First-principles data

Formula & Symmetry & System & Theory & Electron work function [eV] \\
\hline
Ca$_{3}$Ge$_{2}$In$_{3}$Pd & P-62m & (10-10) slab, film 18.9 angstroms in thickness & r2SCAN+SOC & 3.2 \\
β-platinum dioxide & Pnnm & (001) slab, film 6.3 angstroms in thickness & DFT-PBEsol & 5.7 \\
IrRu$_{2}$Si$_{3}$ & P4/mmm & (110) slab, film 8.3 angstroms in thickness & DFT-PBEsol & 5.0 \\
CaN$_{6}$Zr$_{5}$ & C2/m & (010) slab, film 4.9 angstroms in thickness & DFT-PBEsol & 3.1 \\
FeCo3 & I4/mmm & (100) surface, 7.0 Å film & DFT-HSE06 & 4.1 \\
Ge$_{2}$IrPd & Pmn2$_{1}$ & (100) slab, film 5.4 angstroms in thickness & r2SCAN+SOC & 4.7 \\
SrTl & - & (110) film, about 8 Å thick & DFT (LDA) & 3.5 \\
ScTe$_{2}$Y$_{2}$ & P4/mbm & (101) slab, film 12.4 angstroms in thickness & DFT-HSE06 & 3.2 \\
CoInNi$_{2}$Sb & P-6m2 & (11-20) slab, film 6.2 angstroms in thickness & DFT-PBEsol & 4.6 \\
Ga$_{3}$Ir$_{2}$Pd & P4/mmm & (110) slab, film 8.2 angstroms in thickness & DFT-HSE06 & 4.9 \\
PtRh$_{2}$V$_{3}$ & P4/mmm & (110) slab, film 3.8 angstroms in thickness & DFT-r2SCAN & 4.6 \\
NiSiV & Pnma & (010) slab, film 3.5 angstroms in thickness & BEEF-vdW & 4.7 \\